First-principles data

HSE06 predicts that La2ZnSi in P21/m has a density of states N(E) averaged over approximately E_F ± 0.4 eV of 0.714 states/eV per atom.
r2SCAN gives Pd9Au2Ag in P4/mmm a density of states N(E) averaged over approximately E_F ± 0.4 eV of 1.147 states/eV per atom.
HSE06 gives Ti substituting for Y (site 2 of 2) in CaY2ZrP4 in P2/m (1 in 8) a density of states N(E) averaged over approximately E_F ± 0.4 eV of 0.111 states/eV per atom.
HSE06 gives Hf replacing W in hexagonal W2Fe3Si in P6_3/mmc (x_Hf = 25%) a density of states N(E) averaged over approximately E_F ± 0.4 eV of 0.397 states/eV per atom, a spin polarisation in the vicinity of the Fermi level of 39.99 %, a net spin magnetisation per cell of 14.33 Bohr magnetons and a maximum atom-resolved spin moment of 2.710 Bohr magnetons.
PBEsol gives Bi substituting for V in CV2 in P-3m1 (5.56% Bi) a density of states N(E) averaged over approximately E_F ± 0.4 eV of 0.568 states/eV per atom.
PBEsol predicts that Ru replacing Mn in cubic Mn3Pt in Pm-3m (x_Ru = 16.7%) (remark: doubtful) has a density of states N(E) averaged over approximately E_F ± 0.4 eV of 0.990 states/eV per atom, a spin polarisation in the vicinity of the Fermi level of 8.81 % and a maximum atom-resolved spin moment of 2.750 Bohr magnetons.
HSE06 predicts that L12 AuCu3 has a density of states N(E) averaged over approximately E_F ± 0.4 eV of 0.228 states/eV per atom.
PBEsol predicts that a neutral Ni-site vacancy in tetragonal TaNbCo5Ni in P4/mmm (supercell size: 32 atoms) has a density of states N(E) averaged over approximately E_F ± 0.4 eV of 1.010 states/eV per atom.
r²SCAN+rVV10 gives Bi replacing Se (site 2 of 5) in trigonal Pt5SSe5Te4 in P3m1 (1-in-15 replacement) a density of states N(E) averaged over approximately E_F ± 0.4 eV of 0.287 states/eV per atom.
BEEF-vdW predicts that a neutral vanadium-on-Nb antisite defect in tetragonal Nb2VW in P4/mmm (supercell size: 32 atoms) (remark: not the ground state; doubtful) has a density of states N(E) averaged over approximately E_F ± 0.4 eV of 1.266 states/eV per atom.
PBEsol predicts that a neutral Sn-on-Cu antisite (site 1 of 4) in PdAu2Cu4Sn5 in P3m1 (36-atom cell) has a density of states N(E) averaged over approximately E_F ± 0.4 eV of 0.402 states/eV per atom.
r²SCAN+rVV10 predicts that trigonal TiMo3Se2Te6 in P3m1 has a density of states N(E) averaged over approximately E_F ± 0.4 eV of 0.235 states/eV per atom.
PBEsol gives orthorhombic U3Ga5 in Cmmm a density of states N(E) averaged over approximately E_F ± 0.4 eV of 1.566 states/eV per atom, a G_VRH of 76.12 GPa, a Young's modulus (Voigt–Reuss–Hill average) of 190.3 GPa and a Poisson's ratio (Voigt–Reuss–Hill average) of 0.250.
r²SCAN+rVV10 predicts that a neutral W-on-Te antisite defect (site 1 of 3) in trigonal NbW3S5Te3 in P3m1 (supercell size: 36 atoms) has a density of states N(E) averaged over approximately E_F ± 0.4 eV of 0.380 states/eV per atom.
PBEsol gives a neutral Ga-on-Pt antisite defect in tetragonal Ti3Pt2Ga in P4/mmm (supercell size: 24 atoms) a density of states N(E) averaged over approximately E_F ± 0.4 eV of 0.907 states/eV per atom.
PBEsol predicts that Sn replacing Sb (site 1 of 3) in orthorhombic Ca2TiPd3Sb4 in C222 (1-in-12 replacement) has a density of states N(E) averaged over approximately E_F ± 0.4 eV of 0.478 states/eV per atom, a spin polarisation in the vicinity of the Fermi level of 4.81 % and a maximum atom-resolved spin moment of 0.158 Bohr magnetons.